Computed values

With r2SCAN, we obtain for the (20-21) surface plane of Cu3Pd2Tb (No. 191) an E_surf of 1.6 J/m2. Calculations on the (11-20) surface of Pt7Au2 (P-31m) with r²SCAN+rVV10 yield an E_surf of 2.0 J/m2. Calculations on the (110) surface plane of zincospiroffite (Zn2Te3O8) with r2SCAN yield an E_surf of 0.4 J/m2. With r²SCAN+rVV10, we obtain for the (100) surface of InSn2S4 (Cmmm) an E_surf of 0.2 J/m2. With r2SCAN, we obtain for the (010) surface plane of Li2Ge2O5 (No. 37) an E_surf of 0.5 J/m2. With r2SCAN, we obtain for the (131) surface plane of GaNb3N (No. 63) an E_surf of 2.1 J/m2. With r2SCAN, we obtain for the (11-20) surface plane of CoMnGe (No. 186) (remark: perhaps lowered by a distortion) an E_surf of 1.6 J/m2. Calculations on the (01-12) surface plane of NiGeF6 (No. 148) with r²SCAN+U yield an E_surf of 0.5 J/m2. Calculations on the (11-23) surface plane of VTi3S6 (No. 148) with r2SCAN yield an E_surf of 0.6 J/m2. Calculations on the (111) surface of Ca2PtO4 (Pbam) with r2SCAN yield an E_surf of 1.5 J/m2. With r2SCAN, we obtain for the (210) surface plane of Ni3As2 (No. 115) (treated as non-magnetic) an E_surf of 0.6 J/m2. Calculations on the (10-10) surface plane of 4H-Ba0.5Sr0.5MnO3 with r²SCAN+U (remark: may be polar) yield an E_surf of 1.2 J/m2. With r²SCAN+rVV10, we obtain for the (21-30) surface plane of hexagonal antiperovskite Ba3SbN (remark: perhaps lowered by a distortion) an E_surf of 0.7 J/m2. With r²SCAN+rVV10, we obtain for the (120) surface of Ta2Pd3Se8 (Pbam) an E_surf of 0.4 J/m2. With r2SCAN, we obtain for the (100) surface plane of sulvanite-type VCu3Se4 an E_surf of 0.5 J/m2. Calculations on the (110) surface plane of Cr2TeO6 (No. 136) with r²SCAN+U yield an E_surf of 1.4 J/m2. Calculations on the (103) surface plane of InZn2AgTe4 (No. 82) with r²SCAN+rVV10 yield an E_surf of 0.5 J/m2. Calculations on the (110) surface plane of CrTa2B2 (No. 127) (treated as non-magnetic) with r2SCAN yield an E_surf of 4.0 J/m2. Calculations on the (112) surface plane of tetragonal scheelite VBiO4 (No. 88) with r²SCAN+rVV10 yield an E_surf of 0.7 J/m2. With r2SCAN, we obtain for the (321) surface plane of CuAl2-type NiTa2 (treated as non-magnetic) an E_surf of 3.0 J/m2. Calculations on the (011) surface plane of Cd6Pd (No. 63) with r2SCAN yield an E_surf of 0.8 J/m2. With PBEsol, we obtain for the (211) surface plane of brownmillerite In2Sr2O5 an E_surf of 1.1 J/m2. With r2SCAN, we obtain for the (116) surface plane of chalcopyrite SnZnAs2 an E_surf of 0.7 J/m2. With r²SCAN+U, we obtain for the (001) surface plane of post-perovskite Fe2O3 (No. 63) an E_surf of 1.0 J/m2. Experimentally, Fe2O3 (haematite, R-3c) has a mean surface energy of 1.357 J/m² (surface free energy in vacuo). Calculations on the (001) surface plane of ZnCu2SiTe3S (No. 8) with r2SCAN (remark: may be polar) yield an E_surf of 0.8 J/m2. With r2SCAN, we obtain for the (110) surface of Mg2CdZnO4 (I-42m) an E_surf of 1.3 J/m2. Calculations on the (121) surface of MgFeGaO4 (Imma) with r2SCAN (remark: may be polar) yield an E_surf of 1.5 J/m2. With r2SCAN, we obtain for the (20-21) surface plane of Sc2CSb (No. 194) an E_surf of 1.2 J/m2. Calculations on the (132) surface of Hg4BeS5 (I-4) with r²SCAN+rVV10 yield an E_surf of 0.4 J/m2. With r²SCAN+rVV10, we obtain for the (110) surface plane of ThBa3Se7 (No. 44) an E_surf of 0.6 J/m2. Calculations on the (210) surface plane of Al2MgSiN4 (No. 31) with r²SCAN+rVV10 yield an E_surf of 2.5 J/m2. With r2SCAN, we obtain for the (110) surface plane of InMgF5 (No. 15) (remark: perhaps lowered by a distortion) an E_surf of 0.3 J/m2.